Calculated properties

Task: estimate the mBEEF result for AgHg2InSe3S (space group Cm).
Answer: E_mix (ref. AgHg2InS4 and AgHg2InSe4, both I-42m) 2.393 meV per atom